α-cristobalite SiO₂(101) surface with 4.9 single silanol groups/nm², reaction O-ZrI3* + H2O → O-ZrI2(OH)* + HI (co-reactant's ligand exchange; following O-H* + ZrI4 → O-ZrI3* + HI; the grafted Zr is bonded to one O and one OH of the surface), 1.63 nm² cell by RPBE//r2SCAN+rVV10 (remark: r2SCAN+rVV10 missed its lab check on barriers) => energy barrier relative to the adsorbed reactants 1.29 eV, ETS relative to the separated reactants 0.55 eV, reverse barrier from the adsorbed products 0.70 eV, overall barrier height including desorption, max(Ej − Ei) over all states i and later states j 1.29 eV